Computed values

PBEsol gives Al at the Σ5 [001] symmetric tilt grain boundary with (210) boundary plane in fcc Ir (1.21 solute atoms per nm²) (remark: the same calculation in r2SCAN missed its lab check) a lowest segregation energy E<sub>seg</sub>,min with respect to the most stable solute site in bulk Ir (negative if bound) of -0.46 eV.